DFT results

At the HSE06 level, tetragonal SrMg2PtPb (#107) (remark: without LO-TO splitting) shows a maximum zone-center phonon frequency (no LO-TO splitting) of 253 cm⁻¹.
At the r2SCAN level, monoclinic HgSc2Se2Te2 (#5) (-1.5% isotropic strain within the (001) plane) (remark: without LO-TO splitting) shows a maximum zone-center phonon frequency (no LO-TO splitting) of 284 cm⁻¹.
According to LDA+SOC, orthorhombic HgBe3Te4 (#38) (remark: without LO-TO splitting) has a maximum zone-center phonon frequency (no LO-TO splitting) of 487 cm⁻¹.
At the EAM (force field) level, trigonal Cu3PtNi2 (#156) (remark: without LO-TO splitting) shows a maximum zone-center phonon frequency (no LO-TO splitting) of 296 cm⁻¹.
According to PBEsol, tetragonal TiAlC2 (#123) (remark: without LO-TO splitting) has a maximum zone-center phonon frequency (no LO-TO splitting) of 600 cm⁻¹.
At the r2SCAN level, orthorhombic aluminium(II) oxide (#71) (remark: without LO-TO splitting) shows a maximum zone-center phonon frequency (no LO-TO splitting) of 697 cm⁻¹.
At the rVV10 level, trigonal Hf2SnS3Te3 (#156) (remark: without LO-TO splitting) shows a maximum zone-center phonon frequency (no LO-TO splitting) of 285 cm⁻¹.
According to PBEsol, Ba2SrCa (Pmmm) (remark: without LO-TO splitting) has a maximum zone-center phonon frequency (no LO-TO splitting) of 118 cm⁻¹.
According to CHGNet 0.3.0 (machine-learned potential), orthorhombic TaW5 (#65) (at 3 GPa) (remark: without LO-TO splitting) has a maximum zone-center phonon frequency (no LO-TO splitting) of 129 cm⁻¹.
According to PBEsol, Li2TiO3 (Imm2) (remark: without LO-TO splitting) has a maximum zone-center phonon frequency (no LO-TO splitting) of 623 cm⁻¹.
According to rev-vdW-DF2, Pb2CaSbBr2Cl (P4/mmm) (remark: without LO-TO splitting) has a maximum zone-center phonon frequency (no LO-TO splitting) of 180 cm⁻¹.
According to PBEsol, orthorhombic Ti3Mn (#71) (at 4.5 GPa) (remark: without LO-TO splitting) has a maximum zone-center phonon frequency (no LO-TO splitting) of 286 cm⁻¹.
At the rVV10 level, 1T-titanium disulphide (remark: without LO-TO splitting) shows a maximum zone-center phonon frequency (no LO-TO splitting) of 349 cm⁻¹.
At the PBEsol level, Ba3Lu4O9 (R3) (+0.75% uniaxial strain along [1-100]) (remark: without LO-TO splitting) shows a maximum zone-center phonon frequency (no LO-TO splitting) of 668 cm⁻¹.
According to r2SCAN, monoclinic HfTiRuPtSb2 (#9) (uniaxial strain ε = +2.4% along [010]) (remark: without LO-TO splitting) has a maximum zone-center phonon frequency (no LO-TO splitting) of 253 cm⁻¹.
According to MACE-MPA-0+D3(BJ) (machine-learned potential), Sn2O3 (C2/m) (+1% biaxial strain in the (001) plane) (remark: without LO-TO splitting) has a maximum zone-center phonon frequency (no LO-TO splitting) of 573 cm⁻¹.